Simulation summary

According to r2SCAN + spin-orbit coupling, electron carriers in orthorhombic Ca3InAs2N (Immm) (remark: The undoped crystal's own electrons and holes change the coefficient by 10 μV/K or more up to 10¹⁸ per cm³ at 300 K, up to 10¹⁹ at 600 K and up to 10²⁰ at 900 K, and the second set's often at heavier doping and lower temperature too. Those values hang on the gap, and on giving electrons and holes the same relaxation time. r2SCAN usually makes a gap too narrow. HSE06 gives these bands a gap of 0.02 eV) has a Seebeck coefficient at 900 K (doping 1e+18 per cm³) of -98 μV/K, a Seebeck coefficient at 900 K (doping 1e+19 per cm³) of -112 μV/K and a Seebeck coefficient at 900 K (doping 1e+20 per cm³) of -145 μV/K.
At the r2SCAN+rVV10 level, rhombohedral PbBi2Po2S2 (R-3m) (at 300 K) shows a frequency below which heat is carried in 100 nm grains (50%) of 30 cm-1 and a frequency below which heat is carried in 100 nm grains (90%) of 97 cm-1.
At the r2SCAN + spin-orbit coupling level, electron carriers in orthorhombic CdGeN2 (Pna21) shows a Seebeck coefficient at 600 K (doping 1e+18 per cm³) of -348 μV/K, a Seebeck coefficient at 600 K (doping 1e+19 per cm³) of -166 μV/K and a Seebeck coefficient at 600 K (doping 1e+20 per cm³) of -52 μV/K.
According to r2SCAN+rVV10, Ba2ZnSi2S7 (C2/c) (at 600 K) has a median free path (heat carriers) of 29 nm, a median speed (heat carriers) of 2.3 km/s and a median lifetime (heat carriers) of 11 ps.
At the DFT (r2SCAN) level, tetragonal SrCr2As2 (I4/mmm) shows a highest mode slope of 5.0 cm-1/GPa, a highest mode Gruneisen parameter of 1.13, a least Gruneisen parameter of modes from 50 cm-1 of 0.8 and a bulk modulus of 58 GPa.
According to r2SCAN+rVV10, rhombohedral Bi3In3S8 (R-3m) (remark: has imaginary modes) has a most imaginary phonon frequency of -43 cm-1 and a highest phonon frequency of 284 cm-1.
At the DFT (r2SCAN) level, cubic MgZn3Se4 (P-43m) shows a mean linear thermal expansion at 300 K of 7.4 ppm/K, a mean linear thermal expansion from 300 to 1000 K of 8.0 ppm/K, a fully quasi harmonic thermal expansion at 300 K of 7.7 ppm/K, a mean Gruneisen parameter at 300 K of 0.81, a thermal pressure at 300 K of 1.3 MPa/K and a zero point swelling of 0.43 % of volume.
According to HSE06 + spin-orbit coupling, electrons in Cs2TeOF4 (Cmcm) has a highest power factor over relaxation time (300 K) of 13 ×10¹⁰ W/(m K² s), a highest power factor over relaxation time (600 K) of 24 ×10¹⁰ W/(m K² s) and a highest power factor over relaxation time (900 K) of 26 ×10¹⁰ W/(m K² s).
According to r2SCAN + spin-orbit coupling, electron carriers in orthorhombic SrCdGe (Pnma) (remark: The undoped crystal's own electrons and holes change the coefficient by 10 μV/K or more up to 10²⁰ per cm³ at 300 K, up to 10²⁰ at 600 K and up to 10²¹ at 900 K, and the second set's often at heavier doping and lower temperature too. Those values hang on the overlap, and on giving electrons and holes the same relaxation time. r2SCAN can close a real gap. HSE06 gives these bands no gap) has a Seebeck coefficient at 600 K (doping 1e+18 per cm³) of -31 μV/K, a Seebeck coefficient at 600 K (doping 1e+19 per cm³) of -33 μV/K, a Seebeck coefficient at 600 K (doping 1e+20 per cm³) of -48 μV/K and a Seebeck coefficient at 600 K (doping 1e+21 per cm³) of -71 μV/K.
At the DFT (r2SCAN) level, BaRhRuO6 (P312) (at 300 K) shows a cubic forces at classical thermal displacements percent of harmonic of 17, a four phonon percent of heat carrying phonons scattering of 7 and a tunnelling percent of conductivity of 6.
According to DFT (r2SCAN), trigonal Ag2InGaO4 (P-3m1) has an energy above hull of 49 meV/atom, a cohesive energy of 4.08 eV/atom and a density of 7.23 g/cm³.
According to r2SCAN+U, orthorhombic NiScGaO4 (Imma) has a rms displacement along one axis at 0 K (Ni) of 0.039 Å, a rms displacement along one axis at 0 K (Sc) of 0.040 Å, a rms displacement along one axis at 0 K (Ga) of 0.035 Å and a rms displacement along one axis at 0 K (O) of 0.052 Å.
According to HSE06 + spin-orbit coupling, electron carriers in trigonal Hf2Se3S (P-3m1) has a highest power factor over relaxation time (300 K) of 13 ×10¹⁰ W/(m K² s), a highest power factor over relaxation time (600 K) of 47 ×10¹⁰ W/(m K² s) and a highest power factor over relaxation time (900 K) of 85 ×10¹⁰ W/(m K² s).
At the r2SCAN + spin-orbit coupling level, p-type conduction in monoclinic HgPdP2O7 (C2/c) (remark: The undoped crystal's own electrons and holes change the coefficient by 10 μV/K or more up to 10¹⁸ per cm³ at 900 K, and the second set's often at heavier doping and lower temperature too. Those values hang on the gap, and on giving electrons and holes the same relaxation time. r2SCAN usually makes a gap too narrow. HSE06 gives these bands a gap of 3.38 eV; The holes are so heavy that they may hop rather than move in bands, which the calculation assumes) shows a highest power factor over relaxation time (300 K) of 11 ×10¹⁰ W/(m K² s), a highest power factor over relaxation time (600 K) of 11 ×10¹⁰ W/(m K² s) and a highest power factor over relaxation time (900 K) of 9.6 ×10¹⁰ W/(m K² s).
According to r2SCAN+U and HSE06, rhombohedral Ni2ScAsO6 (R3) has a strongest infrared line of 439 cm-1, a strongest infrared line's intensity of 2129 km/mol, a total infrared intensity of 7963 km/mol and a highest polar longitudinal frequency of 738 cm-1.
According to r2SCAN+rVV10, trigonal In2CrTe4 (P-3m1) (at 300 K) has a median speed (heat carriers along the worst direction) of 0.79 km/s and a median lifetime (heat carriers along the worst direction) of 51 ps.